Within hybrid DFT (HSE06), B2AsP (Pmc21) (remark: doubtful: it includes the strain energy of another functional's geometry) is found to have an energy relative to the composition-weighted average of BP and BAs in their P63mc forms of 8.715 meV per atom.